anti-CdCl2-type Y2C was studied in BEEF-vdW, where its mean density of states in a window of roughly ±0.2 eV centred on E_F equals 0.901 states/eV per atom and its average electron speed at the Fermi level equals 2.108 10⁵ m/s.

Within HSE12, SnVZrSe6 in P3m1 is found to have a max. atomic spin moment m_s of 1.476 μ_B.

Within optB86b-vdW, W2AlC in P63/mmc is found to have a mean density of states in a window of roughly ±0.2 eV centred on E_F of 0.653 states/eV per atom.

Within MACE-MPA-0 (machine-learned potential), ordered In0.5Ga0.5As in P3m1 (on the lattice of InGaP2) is found to have a lowest ω_opt(Γ) (< 0 if imaginary) of 43.75 cm⁻¹.

FeVAs2 in Pmc21 was studied in GGA-PBEsol, where its speed of sound (longitudinal, polycrystalline) equals 6.076 km s⁻¹, its polycrystalline shear wave velocity equals 3.441 km s⁻¹ and its Θ_D (elastic) equals 474.1 K.

Ir3MnO8 in R-3m (-1% uniaxial strain along [11-20]) was studied in rev-vdW-DF2, where its mean transverse strain ε_trans equals 0.434 %.

Within DD-PBE0, Nb4Ca2Ba3O15 in P3m1 (on the lattice of Ba3Sr2Nb4O15) is found to have a calculated min. direct gap of 4.420 eV.

Na2AlH5 in P4/mmm was studied in r2SCAN0, where its mean atomic volume equals 11.9 Å³ per atom.

wurtzite CdSe (+2.4% uniaxial strain along [1-100], other dimensions held) was studied in OFR2, where its m_h* (harmonic average over directions) equals 0.237 m₀, its ΔE vs. the undeformed cell equals 2.783 meV atom⁻¹ and its uniaxial stress (+ tensile, − compressive) equals 1.713 GPa. Experimentally, unstrained CdSe (P63mc) has a hole mass of 0.6 m_e.

Within PBEsol+D3(BJ), Al3PAsSb in P3m1 is found to have a m_h* (harmonic average over directions) of 0.254 m₀.

Within MACE-MPA-0 (machine-learned potential), PtPdZr2Ge2 in Pmc21 is found to have a mean atomic volume of 17.4 Å³ per atom.

Within GGA-PBEsol, TaMo4N4 in I4/m is found to have a lowest ω_opt(Γ) (< 0 if imaginary) of -133.0 cm⁻¹.

Sc9Al3O2 in P-3m1 was studied in r²SCAN, where its mean density of states in a window of roughly ±0.4 eV centred on E_F equals 0.830 states/eV per atom.

Within PET-MAD-S 1.6 (machine-learned potential), GaAg2ScS4 in P1 is found to have a formation energy from the elements of -0.98 eV/atom.

Within MACE-MPA-0 (machine-learned potential), Ta3Nb5 in R32 is found to have a formation energy from the elements of 0.05 eV/atom.

C8O4Se2 in Pca21 (on the lattice of C8O4S2) was studied in rVV10, where its average electron effective mass equals 2.52 m₀.